Computed values

- CrV2MoO6 (R3), Al substituting for Mo, 1 in 4: DFT-PBEsol (remark: not the ground state; doubtful: the cell isn't fully relaxed) electronic DOS in a window of about ±0.4 eV centered on the Fermi energy 0.494 states/eV per atom, spin polarization ratio near the Fermi energy 35.21 %, net magnetic moment of the simulation cell (spin only) 14.27 μ_B, highest spin magnetic moment among all atomic sites 2.117 μ_B
- La₆GeTe₅ (C2/m), Cl replacing Te (site 3 of 3), 1 in every 15 substituted: r2SCAN+SOC electronic DOS in a window of about ±0.4 eV centered on the Fermi energy 0.564 states/eV per atom
- AlCu₃Ca₂Ge₄ (P-4m2), neutral Ca vacancy, cell size N_atoms = 30: DFT-PBEsol electronic DOS in a window of about ±0.4 eV centered on the Fermi energy 0.308 states/eV per atom
- Al₅Cu₇Zr (Cm), Zn replacing Al (next to 5 Al, 8 Cu and 1 Zr), 1 in every 10 substituted: DFT-r2SCAN electronic DOS in a window of about ±0.4 eV centered on the Fermi energy 0.291 states/eV per atom
- Pd2Si (P4/nmm), neutral Pd-on-Si antisite, 24-atom cell: DFT-PBEsol electronic DOS in a window of about ±0.4 eV centered on the Fermi energy 0.400 states/eV per atom
- Nb2GaC (R3m), neutral C vacancy, 28-atom cell: DFT-r2SCAN electronic DOS in a window of about ±0.4 eV centered on the Fermi energy 0.417 states/eV per atom
- Ti4Mn2Rh4Au2Al3Ga (Fmm2): DFT-r2SCAN electronic DOS in a window of about ±0.4 eV centered on the Fermi energy 0.372 states/eV per atom, energy relative to the composition-weighted average of Ti₂MnRh₂AuGa₂ and Ti₂MnRh₂AuAl₂ in their P-4m2 forms -0.530 meV per atom
- NbS (niobium(II) sulfide) (P-3m1), Mo replacing Nb, 1 in every 18 substituted: DFT-r2SCAN electronic DOS in a window of about ±0.4 eV centered on the Fermi energy 0.609 states/eV per atom
- CuIr₂Ti (P4/mmm), Zn replacing Cu, 1 in every 8 substituted: r2SCAN+rVV10 electronic DOS in a window of about ±0.4 eV centered on the Fermi energy 0.664 states/eV per atom
- SnTa₃ (Pm-3n), Cr replacing Ta, 1 in every 24 substituted: HSEsol electronic DOS in a window of about ±0.4 eV centered on the Fermi energy 0.735 states/eV per atom
- NbScSi (I4/mmm), neutral Nb vacancy, cell size N_atoms = 30: DFT-PBEsol electronic DOS in a window of about ±0.4 eV centered on the Fermi energy 0.861 states/eV per atom
- MgLaNi2Si2 (C2/m): HSEsol electronic DOS in a window of about ±0.4 eV centered on the Fermi energy 0.465 states/eV per atom
- Ga₄AuPt₃Y₂ (P-4m2): MS-PBEl electronic DOS in a window of about ±0.4 eV centered on the Fermi energy 0.508 states/eV per atom
- Ge₃BiGaTe₆ (Cm): rVV10 electronic DOS in a window of about ±0.4 eV centered on the Fermi energy 0.372 states/eV per atom
- martensitic SnCo₂Nb, neutral Co vacancy (site 1 of 2), cell size N_atoms = 32: DFT-r2SCAN (remark: doubtful) electronic DOS in a window of about ±0.4 eV centered on the Fermi energy 0.450 states/eV per atom, spin polarization ratio near the Fermi energy 60.94 %, net magnetic moment of the simulation cell (spin only) 20.91 μ_B, highest spin magnetic moment among all atomic sites 1.460 μ_B
- Cu₂CaSr₂ (P4/mbm), neutral Ar interstitial, cell size N_atoms = 30: SG4 electronic DOS in a window of about ±0.4 eV centered on the Fermi energy 0.688 states/eV per atom
- ZrHf₃O (P1), neutral interstitial O, cell size N_atoms = 30: MS0 electronic DOS in a window of about ±0.4 eV centered on the Fermi energy 0.547 states/eV per atom
- Zn₃Pt₁₂Nb (P4/mmm), neutral N interstitial, cell size N_atoms = 32: r2SCAN-L electronic DOS in a window of about ±0.4 eV centered on the Fermi energy 0.656 states/eV per atom
- Y₄CNO₂ (I4/mmm): rSCAN electronic DOS in a window of about ±0.4 eV centered on the Fermi energy 0.193 states/eV per atom
- Ag₂TeSe₄ (Pbam), Ta replacing Te, 1 in every 4 substituted: DFT-r2SCAN electronic DOS in a window of about ±0.4 eV centered on the Fermi energy 0.459 states/eV per atom
- CaAu3Zn3 (P63/m): DFT (LDA) (remark: doubtful) electronic DOS in a window of about ±0.4 eV centered on the Fermi energy 0.253 states/eV per atom
- Pt₂LaSrP₂ (P6₃/mmc), neutral O interstitial, cell size N_atoms = 36: MS0 electronic DOS in a window of about ±0.4 eV centered on the Fermi energy 0.291 states/eV per atom
- Nb₂BGe (P6₃/mmc), Zn replacing Ge, 1 in every 8 substituted: DFT-r2SCAN electronic DOS in a window of about ±0.4 eV centered on the Fermi energy 0.436 states/eV per atom
- AlPtLi₂ (F-43m), neutral Li on the Al site, cell size N_atoms = 64: mBEEF (remark: doubtful) electronic DOS in a window of about ±0.4 eV centered on the Fermi energy 0.335 states/eV per atom
- Ag₂LaO₄ (C2/c), neutral O vacancy, cell size N_atoms = 28: r2SCAN-L electronic DOS in a window of about ±0.4 eV centered on the Fermi energy 0.371 states/eV per atom
- WHfC (P31m), neutral C vacancy (site 2 of 2), cell size N_atoms = 27: DFT-r2SCAN electronic DOS in a window of about ±0.4 eV centered on the Fermi energy 0.504 states/eV per atom
- GaAl₅Mn₂ (Cmmm): HISS electronic DOS in a window of about ±0.4 eV centered on the Fermi energy 0.336 states/eV per atom, spin polarization ratio near the Fermi energy -10.66 %, highest spin magnetic moment among all atomic sites 4.220 μ_B
- Mo₃FeB₄ (Pm): DFT-PBEsol electronic DOS in a window of about ±0.4 eV centered on the Fermi energy 0.633 states/eV per atom, spin polarization ratio near the Fermi energy -9.78 %, highest spin magnetic moment among all atomic sites 1.391 μ_B
- Mo₂Ba₄SO₇ (C2/m): SOGGA electronic DOS in a window of about ±0.4 eV centered on the Fermi energy 0.415 states/eV per atom
- ZnMgCaBa (F-43m), neutral Ca on the Mg site, cell size N_atoms = 32: optB88-vdW electronic DOS in a window of about ±0.4 eV centered on the Fermi energy 0.850 states/eV per atom
- Ni₂PtFe₂Mn (Pm), Li replacing Ni (next to 6 Fe, 2 Mn, 3 Ni and 1 Pt), x_Li = 8.33%: DFT-r2SCAN electronic DOS in a window of about ±0.4 eV centered on the Fermi energy 0.568 states/eV per atom, spin polarization ratio near the Fermi energy -50.69 %, net magnetic moment of the simulation cell (spin only) 68.85 μ_B, highest spin magnetic moment among all atomic sites 3.813 μ_B
- InCu₂Au (I-4m2), neutral In vacancy, cell size N_atoms = 36: r2SCAN+SOC electronic DOS in a window of about ±0.4 eV centered on the Fermi energy 0.292 states/eV per atom